Computed values

When ordered Ga0.2Al0.8P0.2Sb0.8(11-20) surface in R3m, No. 160 (6.4 Å thick film) is calculated with PBEsol, the conduction band minimum below the vacuum level is 4.97 eV.
We ran PBEsol on a 2D sheet of ordered AlTe0.5Se0.5 (remark: doubtful) and found that its conduction band minimum below the vacuum level is 3.74 eV.
When the (110) surface of BeZnO2 in I-42d (4.6 Å film) is calculated with LDA, the conduction band minimum below the vacuum level is 3.85 eV.
We ran HSE06 on a sheet of SnSSe (remark: doubtful) and found that its conduction band minimum below the vacuum level is 4.88 eV.